First-principles data

* Al3B4Sb5As2 (Imm2): AM05 (remark: doubtful: it includes the strain energy of another functional's geometry) formation energy from the elements 0.2 eV per atom
* HfZrPtS₃Se₃ (Cm): r²SCAN+D3(BJ) (remark: doubtful) optical constant k at λ = 589 nm 1.281
* CoNi₂Li (P4/mmm): DFT-PBEsol bulk modulus K 111 GPa
* Au3Cu2 (R-3m): RPA@PBEsol (remark: doubtful: it includes the strain energy of another functional's geometry) formation energy from the elements 0.0 eV per atom